[SCAN] ordered Ge0.3Si0.7 (Cm, #8), Bi_{Ge} (site 1 of 3), 1 out of 9 (remark: doubtful: it includes the strain energy of another functional's geometry): substitution energy = 1.77 eV
[MACE-MPA-0+D3(BJ) (machine-learned potential)] AlTaO4 (I4_1md, #109), Sn_{Al}, 1 out of 6: substitution energy = 3.98 eV
[PET-OMat-S (machine-learned potential)] ordered Si0.5Ge0.25Sn0.25 (R3m, #160), B_{Si} (next to 1 Ge and 3 Sn), 1 out of 14: substitution energy = 0.47 eV
[GGA-PBE] Pt, Pd_{Pt}, 1 out of 27: substitution energy = -0.10 eV
[GGA-PBEsol] cubic SrTiO3 (Pm-3m, #221), Pb_{Sr}, 1 out of 7: substitution energy = 4.43 eV
[PET-OMat-S (machine-learned potential)] PtSeTe (P3m1, #156), As_{Se}, 1 out of 9 (remark: doubtful: it includes the strain energy of another functional's geometry): substitution energy = 0.27 eV
[r2SCAN+rVV10] CaCl2 (R-3m, #166), S_{Cl}, 1 out of 32 (remark: doubtful: it includes the strain energy of another functional's geometry): substitution energy = 3.59 eV
[r2SCAN+D3(BJ)] Se (P3_121, #152), I_{Se}, 1 out of 27 (remark: doubtful: it includes the strain energy of another functional's geometry): substitution energy = 0.95 eV
[PW91] K2As2SnS6 (P-3, #147), Si_{As}, 1 out of 6 (remark: doubtful: it includes the strain energy of another functional's geometry): substitution energy = 0.11 eV
[GGA-PBEsol] CuZnS2 (P3m1, #156), Ag_{Cu}, biaxial ε_∥ = +2% on (0001), doping level 1/9: substitution energy = 0.50 eV
[GGA-PBEsol] FeNbO4 (Cmmm, #65), Cl_{O} (next to 2 Fe and 1 Nb), doped at 1 in 16, biaxially strained by +2% in the (001) plane (tetragonal {001}) (remark: not the ground state): substitution energy = 1.72 eV
[GGA-PBE] Ge3Si3P4As2, Se_{As} (next to 2 Ge and 1 Si) in a sheet, 1 out of 6 (remark: doubtful: it includes the strain energy of another functional's geometry): substitution energy = 0.65 eV
[PET-MAD-S 1.6+D3(BJ) (machine-learned potential)] ordered Sn0.2Si0.8C (P3m1, #156), P_{C} (site 3 of 5), 1 out of 20: substitution energy = 0.74 eV
[GGA-PBEsol] sperrylite (PtAs2), Ir_{Pt}, 1 out of 8 (remark: doubtful): substitution energy = 0.46 eV
[GGA-PBE] LaAgPbSb (P4/nmm, #129), Au_{Ag}, 1 out of 8: substitution energy = -0.45 eV
[PET-OMat-S (machine-learned potential)] ordered W0.5Mo0.5Te2, Bi_{Mo} in a sheet, 1 out of 6: substitution energy = 2.41 eV